DFT results

Gd2Co2In in Cmmm / r²SCAN / shear modulus 37 GPa / Young's modulus 94 GPa
NpPt$_{2}$Zn$_{4}$ in P4$_{2}$/mnm / r²SCAN / shear modulus 29 GPa / Young's modulus 81 GPa
Ag4SiO4 in P42/n / r2SCAN+rVV10 / shear modulus 13 GPa / Young's modulus 38 GPa
Hf$_{2}$Si in P6$_{3}$/mmc / r²SCAN / shear modulus 72 GPa / Young's modulus 184 GPa
delta-FeAl$_{3}$Si$_{2}$ in Pbcn / r²SCAN / shear modulus 89 GPa / Young's modulus 216 GPa
CuMn2O6 in P-31m / r2SCAN+U+rVV10 / shear modulus 79 GPa / Young's modulus 205 GPa
Li24FeNb7O32 in R3m / r²SCAN / shear modulus 65 GPa / Young's modulus 161 GPa
TaRu2Be in Fm-3m / r²SCAN / shear modulus 85 GPa / Young's modulus 229 GPa
CaYSi2 in Pmma / r²SCAN / shear modulus 57 GPa / Young's modulus 135 GPa
HfAuAl in P$\bar{6}$m2 / r²SCAN / shear modulus 74 GPa / Young's modulus 191 GPa
Y12Co6Ag in Im-3 / r²SCAN / shear modulus 24 GPa / Young's modulus 61 GPa
Rb$_{2}$CuTaSe$_{4}$ in Fddd / r2SCAN+rVV10 / shear modulus 9 GPa / Young's modulus 25 GPa
ordered HgTe$_{0.25}$S$_{0.75}$ in Pmn2$_{1}$ / r²SCAN / shear modulus 13 GPa / Young's modulus 37 GPa
Gd$_{2}$HfS$_{5}$ in Pnma / r²SCAN / shear modulus 48 GPa / Young's modulus 123 GPa
Ti$_{3}$MoRe$_{2}$ in Cmmm / r²SCAN / shear modulus 44 GPa / Young's modulus 125 GPa
Sc$_{2}$ZnO in R$\bar{3}$m / r²SCAN / shear modulus 69 GPa / Young's modulus 172 GPa
Mg$_{4}$Mn$_{5}$Te$_{3}$O$_{18}$ in C2/c / r2SCAN+U / shear modulus 46 GPa / Young's modulus 122 GPa
HoFe2Ge2 in No. 139 / r²SCAN / shear modulus 58 GPa / Young's modulus 148 GPa
SrCu2Ge2 in I4/mmm / r²SCAN / shear modulus 48 GPa / Young's modulus 121 GPa
HoCoGa3Ge in I4/mmm / r2SCAN+rVV10 / shear modulus 53 GPa / Young's modulus 134 GPa
Ba$_{7}$MgRu$_{16}$O$_{48}$ in P31m / r²SCAN / shear modulus 34 GPa / Young's modulus 91 GPa
Ag$_{5}$Au$_{4}$Zn$_{2}$ in C2/m / r²SCAN / shear modulus 22 GPa / Young's modulus 61 GPa
CrMn$_{4}$Co$_{10}$Si$_{5}$ in R$\bar{3}$m / r²SCAN / shear modulus 128 GPa / Young's modulus 326 GPa
trigonal Ti$_{2}$C in R$\bar{3}$m / r²SCAN / shear modulus 69 GPa / Young's modulus 178 GPa